crystal & symmetry & functional & result \\
\hline
sodium tetrahydroxyborate & P2₁2₁2₁ & HSE & calculated minimum direct band gap 7.27 eV; calculated E_g (with SOC) 7.21 eV \\
VNa₄Se₄ & P4₂/nmc & HSE & calculated minimum direct band gap 1.65 eV \\